SiGeO4 [P21], (100) surface, 4.4 Å film by TPSS -> computed electronic band gap 4.32 eV
Si3C2Sn [P3m1] by DFT (PBE) -> cell parameter a 3.512 Å, c 9.012 Å, crystallographic density Dx 3.916 g/cm^3, average nearest-neighbor distance 1.995 Å, shortest interatomic contact 1.572 Å
CoNiF4 [Cmmm] by CHGNet 0.3.0 (machine-learned potential) -> volume 11.9 Å3/atom
Bi2O2Se [I4/mmm], (100) surface, 3.9 Å film by PW91 -> computed direct band gap 1.575 eV
Pb2SnSTe2 [Cm] by r2SCAN meta-GGA -> volume 32.0 Å3/atom
InScO3 [R3c], Pb substituting for In, 1 in 8 by HSE06 hybrid DFT (remark: doubtful) -> computed largest eigenvalue gap in the neighborhood of the Fermi level 1.563 eV
WMoGeSi3 [Amm2], (010) surface, 9.1 Å film by DFT (PBEsol) -> density of states within about 0.2 eV of the Fermi energy 0.472 states/eV per atom
(001)-oriented IrCoSi2 surface [P2_1], 13.9-Å-thick slab by DFT-LDA -> electron work function 4.79 eV
NbMo2WSe8 [Pmm2] by PBE+D3(BJ) -> density of states within about 0.4 eV of the Fermi energy 0.281 states/eV per atom, energy of mixing ΔE_mix (reference states: NbMo3Se8 and NbW3Se8, both in space group Pmm2) -0.485 meV atom⁻¹
SrEuTi2O6 [Fm-3m] by SCAN -> density of states within about 0.4 eV of the Fermi energy 0.543 states/eV per atom, DOS spin polarization near EF 68.96 %, highest spin magnetic moment among all atomic sites 6.521 μB
(10-10)-oriented PdCo2 surface [P-3m1], 4.6-Å-thick slab by DFT (PBE) -> density of states within about 0.2 eV of the Fermi energy 1.036 states/eV per atom, DOS spin polarization near EF -72.35 %, highest spin magnetic moment among all atomic sites 1.936 μB
(110)-oriented PtIn2 surface [Fm-3m], 4.5-Å-thick slab by DFT (PBEsol) -> density of states within about 0.2 eV of the Fermi energy 0.489 states/eV per atom
TiVSi4 [Amm2], W atom occupying a vanadium lattice site, 1 out of 6 by r2SCAN meta-GGA -> density of states within about 0.4 eV of the Fermi energy 0.456 states/eV per atom
MnZrO3 [R3c], Bi atom occupying a Mn lattice site, 1 out of 8 by DFT (PBE) -> cell parameter a 5.478 Å, c 14.54 Å, average distance from the dopant site to its 6 nearest neighbors 2.395 Å, relative variation of the volume per atom 2.537 %
(110)-oriented zinc-blende GaN surface, 11.3-Å-thick slab by BLYP -> electron affinity (EA) 4.15 eV [measured: GaN (P63mc): electron affinity = 4.1 eV (n-type)]
(010)-oriented SnSi2Ge3 surface [Imm2], film thickness: 12.1 Å, termination: H by DFT (PBEsol) -> electron affinity (EA) 3.64 eV
(100)-oriented Hf3Ge2 surface [P4/mbm], 7.1-Å-thick slab by r2SCAN meta-GGA -> density of states within about 0.2 eV of the Fermi energy 1.004 states/eV per atom
FeNiS2, sheet by DFT (PBE) -> cell parameter a 3.673 Å, average nearest-neighbor distance 2.207 Å, distance between the outermost atomic planes 2.450 Å, mean separation ⟨d⟩ between iron and its 4 closest neighbors 2.207 Å, mean separation ⟨d⟩ between nickel and its 4 closest neighbors 2.207 Å
(110)-oriented CaBi2 surface [Cmcm], 9.1-Å-thick slab by PET-OMAD-S (machine-learned potential) -> E_surf 0.53 J m⁻²
Ca3Cu2O4Cl2 [I4/mmm] by DFT (PBE) -> cell parameter a 3.869 Å, c 22.15 Å, crystallographic density Dx 3.829 g/cm^3, average nearest-neighbor distance 2.256 Å, shortest interatomic contact 1.936 Å [measured: a = 3.861 Å (powder)]
InAl2P2As [P3m1], Te atom occupying an As lattice site, 1 out of 9 by DFT-LDA (remark: doubtful: it includes the strain energy of another functional's geometry) -> substitutional energy 0.99 eV
SnSe2 [Fd-3m], (001) surface, 8.3 Å film by HSE06@PBE -> computed direct band gap 1.025 eV [measured: bulk SnSe2 (CdI2 type (C6), P-3m1): smallest direct gap = 1.62 eV (direct transition, optical absorption)]
Mg2AsI [R3m] by HSE06@PBE -> computed direct band gap 1.449 eV
(110)-oriented TiNiGe2 surface [Pmn2_1], 9.8-Å-thick slab by r2SCAN meta-GGA -> electron work function 4.52 eV